Calculated properties

We ran HSE06-D3(BJ)//r2SCAN+rVV10 on the etch step (*O)2Si(OH)2 + HF(g) → (*O)2SiF(OH) + H2O(g) (HF replacing OH) on amorphous SiO2 with 4.1 OH per nm² (at a site where one Si atom starts bonded to O at 1.60, O at 1.63, O at 1.64, O at 1.64 Å, 1.45 nm² cell) (remark: r2SCAN+rVV10 missed its lab check on barriers; one patch of a glass that a learned potential made; one site of one small amorphous model; the surface is metastable, as it has a lower form) and found that its activation barrier relative to the adsorbed state is 0.93 eV, its apparent activation barrier relative to the separated reactants is 0.37 eV and its backward barrier from the adsorbed product state is 0.62 eV.

We ran HSE06-D3(BJ)//r2SCAN+rVV10 on the ligand transfer F* + Hacac → acac* + HF, which hands acac to a top Al atom (originally bonded to 3 O and 3 F) on fluorinated α-Al2O3(0001), with 15.3 F per nm² (1.37 nm² cell) (remark: r2SCAN+rVV10 missed its lab check on barriers; a higher saddle may lie on the way; a lower path may exist; a surface atom is also pulled from its site; the saddle may be that of another motion) and found that its activation barrier relative to the adsorbed state is 2.18 eV, its apparent activation barrier relative to the separated reactants is 1.67 eV and its backward barrier from the adsorbed product state is 0.01 eV.

When the reaction Si-N + HBr → Si-Br + H-N of one molecule with one Si-N bond in hydrogenated amorphous silicon carbonitride (SiCN:H) with 39% H (modelled as Si36N22C28H54) (at one 1.77 Å bond picked as typical, with the attacked Si bonded to 1 N and 3 C, and the leaving N to 3 Si at angles of 113° and 119° to the bond) is calculated with PBE0-D3(BJ) on r2SCAN+rVV10 geometries (remark: barely checked against measurements; the glass is a bond-switching model; probably about 0.2 eV too low, to judge by coupled cluster on molecules; the highest of 2 saddles; the molecule is no longer intact at the start), the Ea (from the molecule's lowest state next to the bond) is 1.58 eV.

When the reaction Si-H* + AlMe2Cl → Si-AlMeCl* + CH4 (ligand exchange on a hydrogen-ended surface) on H-terminated Si(100)-(2×1) with one H per dimer atom (1.18 nm² supercell) is calculated with HSE06-D3(BJ)//r2SCAN+rVV10 (remark: not checked against measurements), the energy barrier relative to the adsorbed reactants is 1.15 eV, the transition state energy ETS referenced to the non-interacting reactants is 0.43 eV, the backward activation energy from the adsorbed product complex is 1.46 eV and the effective activation barrier E_eff (maximum height of any state above any preceding state, desorption included) is 1.15 eV.

We ran RPBE//r2SCAN+rVV10 on the reaction Cu(acac)2 → Cu(acac)* + acac* (dissociative adsorption) on bare Mo(110) (1.12 nm² cell) (remark: r2SCAN+rVV10 missed its lab check on barriers; a higher saddle may lie on the way; a lower path may exist; crowded by its periodic images; the saddle covers only a later part of the step; the saddle may be that of another motion) and found that its activation barrier from the start of the path is 0.07 eV, its relative energy of the transition state (zero = separated reactants) is -1.31 eV and its activation energy of the reverse reaction is 0.57 eV.

When the reaction Ta(NMe2)5 → Ta(NMe2)4* + NMe2* (Ta(NMe2)5 = pentakis(dimethylamido)tantalum) on clean Co(0001) (0.84 nm² supercell) is calculated with RPBE//r2SCAN+rVV10 (remark: r2SCAN+rVV10 missed its lab check on barriers; crowded by its periodic images), the activation energy from the adsorbed state is 2.57 eV and the ΔETS (vs. separated reactants) is 3.23 eV.

We ran HSE06-D3(BJ)//r2SCAN+rVV10 on the reaction Mo(cht)(CO)2* + H2 → Mo(cht)(CO)2(H2) (which leaves the surface) on amorphous Si3N4 (4.3 NH2/nm², 4.3 NH/nm²) after the reaction Mo(cht)(CO)3 → Mo(cht)(CO)2* + CO (1.16 nm² supercell) (remark: not checked against measurements; a lower path may exist; its edge-sharing tetrahedra may be unusually reactive; one patch of a glass that a learned potential made; the slab has a lower form) and found that its activation energy from the adsorbed state is 1.05 eV and its ΔETS (vs. separated reactants) is 0.96 eV.

We ran HSE06-D3(BJ)//r2SCAN+rVV10 on the reaction Hthd → thd* + H* (by O-H scission; Hthd = 2,2,6,6-tetramethyl-3,5-heptanedione (enol)) on a-HfO2 (6.7 OH/nm²) (2.39 nm² supercell) (remark: r2SCAN+rVV10 missed its lab check on barriers; a lower path may exist; an unconfirmed saddle; one patch of a glass that a learned potential made; other bonds change too) and found that its activation energy from the adsorbed state is 0.01 eV and its ΔETS (vs. separated reactants) is -1.76 eV.

When the reaction Ge-H* + aniline → Ge-NHPh* + H2 on Si0.5Ge0.5(100), with OH on each dimer's Si and H on its Ge, on alternate sides of the row (1.22 nm² supercell) is calculated with rev-vdW-DF2//r2SCAN+rVV10 (remark: r2SCAN+rVV10 missed its lab check on barriers; one random arrangement of the alloy), the activation energy from the adsorbed state is 1.65 eV and the ΔETS (vs. separated reactants) is 0.93 eV.

When the reaction PH3 → PH2* + H* on adsorbate-free Ge(100) with p(2×2) dimer buckling (1.28 nm² supercell) is calculated with rev-vdW-DF2//r2SCAN+rVV10 (remark: r2SCAN+rVV10 missed its lab check on barriers; a lower path may exist), the activation energy from the adsorbed state is 0.64 eV and the ΔETS (vs. separated reactants) is -0.18 eV.

We ran rev-vdW-DF2//r2SCAN+rVV10 on the reaction BuNH2 → C4H10N* + H* (by N-H scission; BuNH2 = butylamine) on clean Ru(0001) (1.01 nm² supercell) (remark: r2SCAN+rVV10 missed its lab check on barriers) and found that its activation energy from the adsorbed state is 1.18 eV and its ΔETS (vs. separated reactants) is -0.43 eV.

When the reaction O-H* + AlMe2Cl → O-AlMeCl* + CH4 (first ligand exchange) on hydroxylated m-ZrO2(-111) with 4.5 bridging OH groups per nm² (1.33 nm² surface cell) is calculated with r2SCAN+rVV10 (remark: this method missed its lab check on barriers; a lower path may exist), the activation barrier relative to the adsorbed state is 0.64 eV, the relative energy of the transition state (zero = separated reactants) is -1.96 eV and the backward barrier from the adsorbed products is 1.68 eV.

When the reaction Mg(C5H5)2(g) + H* → MgC5H5* + C5H6(g) (exchange with a surface group; the molecule's C atom bonds to the surface group's H atom, and the rest of the molecule stays on the surface) at a surface N adatom on H-covered AlN(0001)-2×2 with N adatoms (1.00 nm² cell) is calculated with HSE06-D3(BJ)//r2SCAN+rVV10 (remark: not checked against measurements; a higher saddle may lie on the way; the saddle covers only a later part of the step), the activation barrier from the start of the path is 1.33 eV, the relative energy of the transition state (zero = separated reactants) is 0.26 eV, the backward barrier from the adsorbed products is 0.60 eV and the ΔE‡_overall, largest rise from any state to a subsequent one, desorption step included is 1.52 eV.

We ran r2SCAN+rVV10 on the reaction Ru(PhEt)(Et-chd) → Ru(PhEt)* + Et-chd* (Ru(PhEt)(Et-chd) = (1-ethyl-1,4-cyclohexadiene)(ethylbenzene)ruthenium) on bare TiN(100) slab (1.16 nm² supercell) (remark: this method missed its lab check on barriers; a lower path may exist; a lower, reacted state exists; crowded by its periodic images; other bonds change too; the saddle may be that of another motion) and found that its activation energy from the adsorbed state is 1.35 eV.

We ran HSE06-D3(BJ)//r2SCAN+rVV10 with a ωB97M-V cluster correction on the etch step (*C)3SiH + HCl(g) → (*C)3SiCl + H2(g) (HCl replacing H) on 4H-SiC(0001) slab whose top-layer Si atoms are each capped with a single H (0.98 nm² surface cell) (remark: r2SCAN+rVV10 missed its lab check on barriers; on the hexagonally stacked one of this polytype's two terraces) and found that its activation barrier relative to the adsorbed reactants is 1.86 eV, its transition state energy ETS referenced to the free reactants is 1.72 eV, its backward barrier from the surface-bound products is 2.75 eV and its ΔE_overall (maximum of later-state minus earlier-state energy, incl. desorption) is 1.86 eV.

We ran optB88-vdW//r2SCAN+rVV10 on the reaction SiMe3(NMe2) → C5H14NSi* + H* (by C-H scission; SiMe3(NMe2) = (dimethylamino)trimethylsilane) on bare CoSi2(111), ending in a Si-Co-Si trilayer (1.10 nm² cell) (remark: r2SCAN+rVV10 missed its lab check on barriers) and found that its activation energy from the adsorbed state is 0.68 eV and its ΔETS (vs. separated reactants) is -0.29 eV.

When the reaction N-H* + Ru(EtCp)2 → N-Ru(EtCp)* + EtCpH (Ru(EtCp)2 = bis(ethylcyclopentadienyl)ruthenium) on amorphous Si2N2O surface model with NH2, OH and NH groups at respective areal densities of 1.7, 3.4 and 3.4 nm⁻² (1.18 nm² supercell) is calculated with rev-vdW-DF2//r2SCAN+rVV10 (remark: r2SCAN+rVV10 missed its lab check on barriers; its edge-sharing tetrahedra may be unusually reactive; one patch of a glass that a learned potential made; the slab has a lower form), the activation energy from the adsorbed state is 2.16 eV and the ΔETS (vs. separated reactants) is 1.32 eV.

We ran r2SCAN+rVV10 on the reaction Mo(MeCp)(CO)2(NO) → Mo(MeCp)(CO)(NO)* + CO (Mo(MeCp)(CO)2(NO) = dicarbonyl(methylcyclopentadienyl)(nitrosyl)molybdenum) on Cu2O(100) with a bridging OH density of 5.6 nm⁻², as a model of the native oxide on Cu (1.43 nm² supercell) (remark: this method missed its lab check on barriers) and found that its activation energy from the adsorbed state is 1.39 eV and its ΔETS (vs. separated reactants) is 0.48 eV.

We ran ωB97M-V//r2SCAN+rVV10 on the reaction NH3(g) + H* → NH2* + H2(g) (exchange with a surface group; the molecule's H atom bonds to the surface group's H atom, and the rest of the molecule stays on the surface) at a surface Ga atom on H-covered GaN(0001) surface (H coverage of 3/4 monolayer, surface supercell of 1.05 nm²) (remark: not checked against measurements) and found that its activation barrier relative to the adsorbed state is 1.77 eV, its relative energy of the transition state (zero = separated reactants) is -0.25 eV and its backward barrier from the adsorbed products is 0.40 eV.

We ran rev-vdW-DF2//r2SCAN+rVV10 on the etch step *TiF + HF(g) → *TiF-F + H (on 1 OH) (HF splitting its H-F bond; once the site has reacted with 1 HF) on bare anatase TiO2(001) surface (1.28 nm² surface cell) (remark: not checked against measurements; a barrierless path may exist; a lower path may exist) and found that its activation barrier relative to the adsorbed state is 0.87 eV, its apparent activation barrier relative to the separated reactants is 0.27 eV and its activation energy of the reverse reaction is 1.06 eV.

We ran ωB97M-V//r2SCAN+rVV10 on the reaction O-H* + HfCp(OMe)3 → O-Hf(OMe)3* + CpH (HfCp(OMe)3 = (cyclopentadienyl)trimethoxohafnium) on amorphous Ta2O5 with 4.7 OH per nm² (1.27 nm² cell) (remark: r2SCAN+rVV10 missed its lab check on barriers; includes a rearrangement of the surface; one patch of a glass that a learned potential made; the slab has a lower form) and found that its activation energy from the adsorbed state is 1.34 eV.

We ran HSE06-D3(BJ)//r2SCAN+rVV10 on the reaction HfI4 → HfI3* + I* on OH-terminated a-WO3 (4.1 OH/nm²) as a model for tungsten native oxide (1.46 nm² supercell) (remark: r2SCAN+rVV10 missed its lab check on barriers; from a constrained structure, not a true saddle; one patch of a glass that a learned potential made) and found that its activation energy from the adsorbed state is 0.34 eV and its ΔETS (vs. separated reactants) is -1.32 eV.

When the reaction MoCp2H2 → MoH2(C5H5)* + C5H5* (MoCp2H2 = bis(cyclopentadienyl)dihydridomolybdenum) on clean Pt(111) (1.07 nm² supercell) is calculated with RPBE//r2SCAN+rVV10 (remark: r2SCAN+rVV10 missed its lab check on barriers; a higher saddle may lie on the way; its electronic state is in doubt; the adsorbed molecule has a nearly broken bond; the path was followed in a higher electronic state), the activation energy from the adsorbed state is 0.31 eV.